{"compound": "GeV3O9", "space_group": "P4/ncc", "method": "r2SCANh", "maximum atomic magnetic moment μ_max [Bohr magnetons]": 0.67, "magnetization [T]": 0.00, "energy gain of the FM state over the most stable alternative spin configuration [meV per magnetic atom]": -3}